Calculated properties

At the r²SCAN+SOC level, W3Ta (space group Immm) ((001) biaxial strain, ε = +2%) shows a DOS within ~0.2 eV of E_F of 0.336 states/eV per atom, a mean Fermi speed of 7.438 10⁵ m/s, an E(ε) − E(0) of 17.90 meV per atom and a half-trace of the in-plane stress tensor (compression negative) of 8.388 GPa. At the DFT (PBEsol) level, RbAsTe2 (space group R3m) shows a second-order elastic constant C13 of 20.76 GPa, a second-order elastic constant C33 of 57.89 GPa, a second-order elastic constant C44 of 18.76 GPa, a ν (Hill average) of 0.267, a longitudinal sound speed in the polycrystalline material of 3.249 km s⁻¹ and a S-wave velocity of the polycrystalline material of 1.831 km s⁻¹. According to DFT-LDA, B2NP (space group P-4m2) (remark: doubtful: it includes the strain energy of another functional's geometry) has a ΔH_f of -0.57 eV per atom. According to LDA+SOC, AlRu5 (space group P-62m) (with the lattice vectors of Cu5Al) has a DOS within ~0.2 eV of E_F of 1.075 states/eV per atom. At the PET-MAD-S 1.6 (machine-learned potential) level, VAg3Te4 (space group P-43m) shows a softest optical mode frequency at q = 0 (negative if unstable) of 33.16 cm^-1. According to PBEsol+DMFT, TaNiIr2 (space group I-4m2) has a theoretical bandgap of 0.00 eV. At the DFT (PBEsol) level, B20 RuGe (space group P213) ((111) biaxial strain, ε = +2.25%) (remark: without LO-TO splitting) shows an ω_max(Γ) of 300 cm^-1. According to r²SCAN+D3(BJ), Hf2SnPtSe8 (space group P2/m) (-2.4% uniaxial strain along [100]) has a softest optical mode frequency at q = 0 (negative if unstable) of -61.93 cm^-1. According to PET-OMat-S (machine-learned potential), Pd4Se (space group P-421c) ((001) biaxial strain, ε = -3%) has an E(ε) − E(0) of 11.13 meV per atom and a half-trace of the in-plane stress tensor (compression negative) of -3.273 GPa. At the HSE03 level, ordered LaTa1.5Nb0.5Ru3 (space group I4mm) (remark: doubtful: the cell and its end members may not have kept one structure) shows a mixing enthalpy with respect to P4/mmm LaNb2Ru3 and P4/mmm LaTa2Ru3 of -2.721 meV per atom. At the DFT (PBEsol) level, GaZn2SrGe (space group I4mm) shows a ΔH_f of -0.41 eV per atom. According to DFT (PBEsol), InCr2B2 (space group Cmmm) (ε_[010] = +1.5%, uniaxial) has a softest optical mode frequency at q = 0 (negative if unstable) of 108.2 cm^-1. At the r²SCAN+D3(BJ)-ATM level, Zr3HfN4 (space group Pmm2) shows a DOS within ~0.2 eV of E_F of 0.257 states/eV per atom. According to DFT (r2SCAN), ZrSe2 (space group P21/m) has a crystallographic density D_x of 5.834 g cm⁻³, a mean NN distance of 2.707 Å, a length of lattice vector a of 5.414 Å, a lattice constant b of 3.971 Å, a c lattice constant of 6.935 Å and a cell angle beta (conventional cell) of 107.9 deg. In experiments on ZrSe2 (P-3m1), the density is 5.47 g/cm³. At the DFT (PBEsol) level, Sn2Si2CGe3 (space group Amm2) (external pressure of 6 GPa) shows a DOS within ~0.2 eV of E_F of 0.170 states/eV per atom. At the hybrid DFT (HSE06) level, Cs2KRbPt2C4 (space group Cm) (-3% biaxial strain in the (010) plane) shows a volume of 26.7 Å^3/atom. According to GAM, ZnReO3 (space group R-3) has a hole conductivity effective mass (directional harmonic mean) of 2.308 m₀. At the revTPSS level, NbHfZrN3 (space group P3m1) shows a DOS within ~0.2 eV of E_F of 0.341 states/eV per atom. At the DFT (PBEsol) level, InBF4 (space group I-42m) shows a theoretical bandgap of 4.27 eV. According to SevenNet-l3i5 (machine-learned potential), AgCu2SbS4 (space group I-42m) has a ΔH_f of -0.19 eV per atom. At the PET-OMat-S (machine-learned potential) level, BiCaSe3 (space group C2/m) (with the lattice vectors of BaBiSe3) (remark: without LO-TO splitting) shows an ω_max(Γ) of 201 cm^-1. At the DFT (r2SCAN) level, Au2BaAs2 (space group P21/m) shows an elastic Debye temperature θ_D of 188.7 K. At the DFT (r2SCAN) level, PdTiBa2O6 (space group Fm-3m) shows a crystallographic density D_x of 6.782 g cm⁻³, a mean NN distance of 2.153 Å, a length of lattice vector a of 8.011 Å and a ⟨d⟩ from the Ti site to its 6 NNs of 1.976 Å. At the PET-MAD-S 1.6 (machine-learned potential) level, GaAgTi2 (space group Fm-3m) shows a ΔH_f of -0.11 eV per atom. At the hybrid DFT (HSE06) level, ZnCoSi (space group P21/m) (with the lattice vectors of CoAlSi) shows a DOS within ~0.2 eV of E_F of 0.292 states/eV per atom. At the PET-MAD-S 1.6 (machine-learned potential) level, Al2CaS4 (space group I422) shows a volume of 22.0 Å^3/atom. At the BLYP level, ordered Sc0.5Al0.5N (space group Pmmn) shows a theoretical lowest direct band-gap energy E_dir of 0.958 eV. At the mBEEF level, Ga3PNSb (space group Cm) (remark: doubtful: it includes the strain energy of another functional's geometry) shows a mixing enthalpy with respect to Cm Ga3P2Sb and Cm Ga3N2Sb of 162.4 meV per atom. According to DFT (PBEsol), cubic Laves phase Cr2Nb ((001) biaxial strain, ε = +1.5%) (remark: without LO-TO splitting) has an ω_max(Γ) of 408 cm^-1. According to PET-OMAD-S+D3(BJ) (machine-learned potential), Zn4BeSeTe4 (space group R3m) has a polycrystalline shear modulus in the Voigt-Reuss-Hill approximation of 25.79 GPa, a VRH Young's modulus of 67.40 GPa, a second-order elastic constant C11 of 97.21 GPa, a second-order elastic constant C12 of 39.53 GPa, a second-order elastic constant C13 of 35.22 GPa and a second-order elastic constant C33 of 108.6 GPa. According to SCAN, BiIn2AgS2 (space group I-4m2) has a DOS within ~0.2 eV of E_F of 0.127 states/eV per atom. According to DFT (r2SCAN), scheelite-type WBaO4 (space group I41/a) (external pressure of 3 GPa) has a volume of 16.1 Å^3/atom.